DFT results

Ba₄AsI₂Cl [P2/m]; r2SCAN+rVV10; Re εr at 633 nm wavelength: 2.0; optical dielectric constant (imaginary part, 633 nm): 0.77
Ba2AuZn3Ga4 [P-4m2]; r2SCAN; N_5d(EF) of Ba in states/(eV·Ba atom): 0.67; N_5d(EF) of Au in states/(eV·Au atom): 0.13; N_3d(EF) of Zn in states/(eV·Zn atom): 0.014; N_4s(EF) of Ga in states/(eV·Ga atom): 0.052; N_4p(EF) of Ga in states/(eV·Ga atom): 0.61